DFT results

According to HSE, Ga2Al3PAs4 in Imm2 (on the lattice of In2Al3PAs4) has a calculated smallest direct gap of 1.634 eV.

At the HSE06+D3 level, AgC6F5 in Cmcm (+3.38% shear strain between [001] and [100]) shows a mean electron effective mass of 1.47 electron masses.

According to MACE-MPA-0 (machine-learned potential), Ta2Nb3Pd in Cmmm (remark: without LO-TO splitting) has a highest zone-center phonon frequency of 183 cm⁻¹.

According to r2SCAN+D3(BJ), Si3GeO8 in I-42m has a formation energy of -2.54 eV per atom.

At the r²SCAN level, W2CoPt in Pmmm (on the lattice of W2IrPt) shows a Poisson's ratio (Hill average) of 0.314, a longitudinal speed of sound in a polycrystal of 4.451 km/s, a transverse speed of sound in a polycrystal of 2.318 km/s and an elastic Debye temperature of 312.1 K.

According to PET-MAD-S 1.6 (machine-learned potential), PbCuSeF in P4/nmm (remark: without LO-TO splitting) has a highest zone-center phonon frequency of 246 cm⁻¹.

At the r²SCAN level, HfNb3O6 in R-3 shows a lattice constant a of 8.138 Å, a lattice constant c of 14.54 Å, a density of 6.610 g/cm³ and a mean distance to the nearest neighbour of 2.044 Å.

At the r²SCAN level, SrCaTi2N4 in P4mm shows a formation energy of -1.65 eV per atom.

According to TASK, post-perovskite MgSiO3 (at 3 GPa) has a reflectance at 589 nm of 6.096 %, a refractive index at 589 nm of 1.656, an extinction coefficient at 589 nm of 0.000, a refractive index at 193 nm of 1.758 and an extinction coefficient at 193 nm of 0.000. Experiment gives MgSiO3 (clinoenstatite, P21/c) at ambient pressure a refractive index of 1.66 (at 589 nm).

According to DFT-LDA, VPtSe2Te2 in Cm (spins up-up-down) has a net magnetic moment of 0.04 μB per atom.

At the r2SCAN+D3(BJ) level, C4Cl3CoO4Pb in R3 (on the lattice of C4Cl3CoO4Sn) (remark: without LO-TO splitting) shows a highest zone-center phonon frequency of 2172 cm⁻¹.

At the HSE level, Al5Ga3N8 in C222 shows a longest distance from Ga to its first shell of neighbours of 2.103 Å.

According to MS0, Pb5SnS5Se in Pm (remark: doubtful: the gap is so narrow that the bands may be crossed or inverted) has a calculated smallest direct gap of 0.088 eV.

According to r2SCAN-L, Pb2NbTaO6 in P4/mmm has a volume of 13.5 Å³ per atom.

At the mBEEF level, Li2SnGeSe4 in I-42m (remark: doubtful: it relaxed to a cell whose proportions differ from the given one's by over 8%) shows a formation energy of -0.71 eV per atom.

According to GGA-PBEsol, Co2Pt2NiAl in C2/m (-3% uniaxial strain along [001]) has a calculated band gap of 0.00 eV.

According to AM05, Cu2CdGeSe2Te2 in Fmm2 has a calculated band gap of 0.00 eV.

According to HSE06+D3, alpha-oxygen (O) (at 3 GPa) (remark: doubtful) has a hole mass (harmonic mean over directions) of 3.527 m_e.

At the TM level, NbCu3 in Fm-3m shows a formation energy of 0.09 eV per atom.

According to PET-OMat-S (machine-learned potential), InSnSb in I4mm (on the lattice of InSnBi) has an elastic constant C11 of 11.97 GPa, an elastic constant C12 of 21.75 GPa, an elastic constant C13 of 30.63 GPa, an elastic constant C33 of 18.54 GPa and an elastic constant C44 of 12.01 GPa.

At the PET-OMat-S (machine-learned potential) level, TiTa2RhAl8 in Pmm2 shows a shear modulus (Hill average) of 68.58 GPa, a Young's modulus (Hill average) of 174.5 GPa, a Poisson's ratio (Hill average) of 0.272, a longitudinal speed of sound in a polycrystal of 5.845 km/s, a transverse speed of sound in a polycrystal of 3.269 km/s and an elastic Debye temperature of 432.6 K.

According to DFT-LDA, CS2 in P-3m1 has a volume of 13.5 Å³ per atom.

At the GGA-PBEsol level, corundum-type V2O3 in R-3c (+1% uniaxial strain along [11-20]) shows a net magnetic moment of 0.43 μB per atom.

According to r²SCAN, Cr4BC in I422 (+0.8% biaxial strain in the (001) plane) has a density of states within about 0.2 eV of the Fermi level of 0.779 states/eV per atom, an energy relative to the unstrained cell of 2.063 meV/atom and a mean in-plane stress, positive in tension of 4.546 GPa.